First-principles data

## tetragonal YPd5Si (yttrium palladium silicide) [#123]
r2SCAN+rVV10 results
density of states within about 0.2 eV of the Fermi energy: 0.139 states/eV per atom

## LiAlSn [F-43m], on the lattice of LiAlGe
LDA results
density of states within about 0.2 eV of the Fermi energy: 0.047 states/eV per atom
Voigt–Reuss–Hill shear modulus: 42.05 GPa
modulus of elasticity (Hill average): 112.0 GPa
elastic stiffness c11: 148.9 GPa
elastic stiffness c12: 91.82 GPa
elastic stiffness c44: 54.52 GPa

## orthorhombic CaLuGaSi (calcium lutetium gallium silicide) [#38]
PBEsol results
density of states within about 0.2 eV of the Fermi energy: 0.692 states/eV per atom
Voigt–Reuss–Hill shear modulus: 47.09 GPa
modulus of elasticity (Hill average): 114.5 GPa
direction-averaged Drude plasma frequency: 3.379 eV
ρ0λ averaged over transport directions: 15.68 10⁻¹⁶ Ω m²
Poisson's ratio (Voigt–Reuss–Hill average): 0.216

## Pt2Mo-type MoNi2 [Immm]
PBEsol results
density of states within about 0.2 eV of the Fermi energy: 0.719 states/eV per atom
Fermi velocity averaged over the Fermi surface: 3.822 10⁵ m/s
direction-averaged Drude plasma frequency: 5.398 eV
ρ0λ averaged over transport directions: 8.030 10⁻¹⁶ Ω m²

## AuCd-type MoPt, +1% [001] uniaxial strain, lateral dimensions fixed
HSE06 results
density of states within about 0.2 eV of the Fermi energy: 0.395 states/eV per atom
Fermi velocity averaged over the Fermi surface: 5.891 10⁵ m/s
ΔE vs. the undeformed cell: 2.412 meV atom⁻¹
tension-positive uniaxial stress: 5.146 GPa

## orthorhombic CaYGe2 (calcium yttrium germanide) [#38], keeping the CaYSi2 lattice
r²SCAN results
density of states within about 0.2 eV of the Fermi energy: 0.502 states/eV per atom
Fermi velocity averaged over the Fermi surface: 3.910 10⁵ m/s
direction-averaged Drude plasma frequency: 3.394 eV
ρ0λ averaged over transport directions: 19.95 10⁻¹⁶ Ω m²

## orthorhombic Mg-Rh-Cu-Ga compound MgRhCuGa [#47]
optB86b-vdW results
density of states within about 0.2 eV of the Fermi energy: 0.468 states/eV per atom
Fermi velocity averaged over the Fermi surface: 5.639 10⁵ m/s

## cubic Ta-Cr-Ru compound Ta3CrRu4 [#229], keeping the V3CrRu4 lattice
PBEsol results
density of states within about 0.2 eV of the Fermi energy: 0.661 states/eV per atom
spin polarisation in the vicinity of the Fermi level: 32.03 %
maximum site-projected spin moment: 2.677 Bohr magnetons

## tetragonal V-Pd compound VPd7 [#139], +2% [110] uniaxial strain, lateral dimensions fixed
r²SCAN results
density of states within about 0.2 eV of the Fermi energy: 0.878 states/eV per atom
ΔE vs. the undeformed cell: 5.260 meV atom⁻¹
tension-positive uniaxial stress: 5.576 GPa

## Ir2Cu2Ni [R-3m]
r²SCAN results
density of states within about 0.2 eV of the Fermi energy: 0.841 states/eV per atom
spin polarisation in the vicinity of the Fermi level: -19.84 %
maximum site-projected spin moment: 0.547 Bohr magnetons

## orthorhombic IrV, -1% strain applied along the [100] axis
HSE06 results
density of states within about 0.2 eV of the Fermi energy: 0.143 states/eV per atom
ΔE vs. the undeformed cell: 2.003 meV atom⁻¹
tension-positive uniaxial stress: -4.703 GPa

## trigonal CdSe2Sn2Te [#156]
r²SCAN results
density of states within about 0.2 eV of the Fermi energy: 0.023 states/eV per atom

## orthorhombic Cu-Zn-Al compound Cu5ZnAl2 [#65], keeping the Ni5ZnAl2 lattice
rMS-RPBEl results
density of states within about 0.2 eV of the Fermi energy: 0.229 states/eV per atom

## WMo2 [Cmmm]
r²SCAN results
density of states within about 0.2 eV of the Fermi energy: 0.493 states/eV per atom
direction-averaged Drude plasma frequency: 7.591 eV
ρ0λ averaged over transport directions: 7.249 10⁻¹⁶ Ω m²

## cubic MgZr3N (magnesium zirconium nitride) [#221]
MS-PBEl results
density of states within about 0.2 eV of the Fermi energy: 0.459 states/eV per atom

## MnRh [Pm-3m], +2.4% biaxial strain in the (110) plane
r²SCAN results
density of states within about 0.2 eV of the Fermi energy: 0.907 states/eV per atom
Fermi velocity averaged over the Fermi surface: 3.831 10⁵ m/s
spin polarisation in the vicinity of the Fermi level: 60.16 %
maximum site-projected spin moment: 3.834 Bohr magnetons
ΔE vs. the undeformed cell: 15.45 meV atom⁻¹
avg. in-plane stress (+ = tension): 6.654 GPa
expt.: unstrained MnRh (tetragonal CuAu (L1_0) type, P4/mmm): ordered moment 2.3 μB (for Mn, 77 K, neutron diffraction)